Cs3Rb2Cl3F2 in I4/mmm by r²SCAN+rVV10 => electron effective mass for density of states calculations 0.47 mₑ, electron effective density of states (Nc) at 300 K 8.1e+18 cm⁻³, energy distance from the lowest conduction band to the next 0.44 eV, effective mass (holes) 3.9 mₑ, DOS effective mass m*<sub>DOS</sub> (holes) 17 mₑ, N<sub>V</sub> (300 K) 1.8e+21 cm⁻³
C<sub>4</sub>H<sub>6</sub>N<sub>4</sub>O<sub>4</sub> in P-1 by r²SCAN+rVV10 => electron effective mass for density of states calculations 7.2 mₑ, electron effective density of states (Nc) at 300 K 4.8e+20 cm⁻³, energy distance from the lowest conduction band to the next 0.16 eV, effective mass (holes) 9.7 mₑ, DOS effective mass m*<sub>DOS</sub> (holes) 11 mₑ, N<sub>V</sub> (300 K) 9.6e+20 cm⁻³
K2BiAlTe4 in I-42m by r²SCAN+rVV10 => electron effective mass for density of states calculations 1.8 mₑ, electron effective density of states (Nc) at 300 K 6e+19 cm⁻³, energy distance from the lowest conduction band to the next 0.31 eV, effective mass (holes) 0.48 mₑ, DOS effective mass m*<sub>DOS</sub> (holes) 0.94 mₑ, N<sub>V</sub> (300 K) 2.3e+19 cm⁻³
FePTe in P2<sub>1</sub>/c by DFT-r2SCAN => electron effective mass for density of states calculations 4.3 mₑ, electron effective density of states (Nc) at 300 K 2.2e+20 cm⁻³, energy distance from the lowest conduction band to the next 0.00 eV, effective mass (holes) 2.0 mₑ, DOS effective mass m*<sub>DOS</sub> (holes) 2.7 mₑ, N<sub>V</sub> (300 K) 1.1e+20 cm⁻³
CsNaAg<sub>2</sub>Po<sub>2</sub> in P-3m1 by r²SCAN+rVV10 => electron effective mass for density of states calculations 0.060 mₑ, electron effective density of states (Nc) at 300 K 3.7e+17 cm⁻³, energy distance from the lowest conduction band to the next 0.39 eV, effective mass (holes) 0.43 mₑ, DOS effective mass m*<sub>DOS</sub> (holes) 0.88 mₑ, N<sub>V</sub> (300 K) 2.1e+19 cm⁻³
NaPbScF6 in P-31c by DFT-r2SCAN => electron effective mass for density of states calculations 1.1 mₑ, electron effective density of states (Nc) at 300 K 2.7e+19 cm⁻³, energy distance from the lowest conduction band to the next 0.50 eV, effective mass (holes) 1.4 mₑ, DOS effective mass m*<sub>DOS</sub> (holes) 1.3 mₑ, N<sub>V</sub> (300 K) 3.8e+19 cm⁻³
NiTe<sub>2</sub>O<sub>5</sub> in Pnma by r²SCAN+U => electron effective mass for density of states calculations 2.8 mₑ, electron effective density of states (Nc) at 300 K 1.2e+20 cm⁻³, ΔE to next CB (same spin) 0.03 eV, effective mass (holes) 3.2 mₑ, DOS effective mass m*<sub>DOS</sub> (holes) 4.5 mₑ, N<sub>V</sub> (300 K) 2.4e+20 cm⁻³
CuZnV<sub>2</sub>O<sub>7</sub> in C2 by DFT-r2SCAN => electron effective mass for density of states calculations 3.1 mₑ, electron effective density of states (Nc) at 300 K 1.4e+20 cm⁻³, ΔE to next CB (same spin) 0.09 eV, energy offset to the CBM of the other spin channel 1.05 eV, effective mass (holes) 18 mₑ, DOS effective mass m*<sub>DOS</sub> (holes) 8.4 mₑ
Ce<sub>2</sub>PoO<sub>2</sub> in I4/mmm by DFT-r2SCAN => electron effective mass for density of states calculations 0.99 mₑ, electron effective density of states (Nc) at 300 K 2.5e+19 cm⁻³, ΔE to next CB (same spin) 0.14 eV, energy offset to the CBM of the other spin channel 0.61 eV, effective mass (holes) 3.8 mₑ, DOS effective mass m*<sub>DOS</sub> (holes) 2.9 mₑ
KSbF<sub>5</sub> in Cm by DFT-r2SCAN => electron effective mass for density of states calculations 2.0 mₑ, electron effective density of states (Nc) at 300 K 7e+19 cm⁻³, energy distance from the lowest conduction band to the next 1.53 eV, effective mass (holes) 10 mₑ, DOS effective mass m*<sub>DOS</sub> (holes) 14 mₑ, N<sub>V</sub> (300 K) 1.3e+21 cm⁻³
Sc<sub>3</sub>C<sub>2</sub>Br in P6<sub>3</sub>/mmc by DFT-r2SCAN => electron effective mass for density of states calculations 1.6 mₑ, electron effective density of states (Nc) at 300 K 5.2e+19 cm⁻³, energy distance from the lowest conduction band to the next 0.00 eV, effective mass (holes) 1.2 mₑ, DOS effective mass m*<sub>DOS</sub> (holes) 3.8 mₑ, N<sub>V</sub> (300 K) 1.9e+20 cm⁻³
ZnGe<sub>2</sub>Br<sub>6</sub> in C2/c by r²SCAN+rVV10 => electron effective mass for density of states calculations 3.7 mₑ, electron effective density of states (Nc) at 300 K 1.8e+20 cm⁻³, energy distance from the lowest conduction band to the next 0.00 eV, effective mass (holes) 0.72 mₑ, DOS effective mass m*<sub>DOS</sub> (holes) 1.2 mₑ, N<sub>V</sub> (300 K) 3.2e+19 cm⁻³
Na6SnCl8 in Fm-3m by r²SCAN+rVV10 => electron effective mass for density of states calculations 2.4 mₑ, electron effective density of states (Nc) at 300 K 9.4e+19 cm⁻³, energy distance from the lowest conduction band to the next 0.33 eV, effective mass (holes) 2.8 mₑ, DOS effective mass m*<sub>DOS</sub> (holes) 9.6 mₑ, N<sub>V</sub> (300 K) 7.5e+20 cm⁻³
Rb<sub>2</sub>Ag<sub>2</sub>MgCl<sub>6</sub> in R-3m by r²SCAN+rVV10 => electron effective mass for density of states calculations 0.40 mₑ, electron effective density of states (Nc) at 300 K 6.3e+18 cm⁻³, energy distance from the lowest conduction band to the next 1.22 eV, effective mass (holes) 2.7 mₑ, DOS effective mass m*<sub>DOS</sub> (holes) 9.7 mₑ, N<sub>V</sub> (300 K) 7.5e+20 cm⁻³
Ba<sub>3</sub>Al<sub>2</sub>HfO<sub>8</sub> in P-3m1 by DFT-r2SCAN => electron effective mass for density of states calculations 0.74 mₑ, electron effective density of states (Nc) at 300 K 1.6e+19 cm⁻³, energy distance from the lowest conduction band to the next 0.03 eV, effective mass (holes) 4.1 mₑ, DOS effective mass m*<sub>DOS</sub> (holes) 5.1 mₑ, N<sub>V</sub> (300 K) 2.9e+20 cm⁻³
BaSc<sub>2</sub>S<sub>4</sub> in Pnma by DFT-r2SCAN => electron effective mass for density of states calculations 0.72 mₑ, electron effective density of states (Nc) at 300 K 1.5e+19 cm⁻³, energy distance from the lowest conduction band to the next 0.21 eV, effective mass (holes) 0.87 mₑ, DOS effective mass m*<sub>DOS</sub> (holes) 1.2 mₑ, N<sub>V</sub> (300 K) 3.3e+19 cm⁻³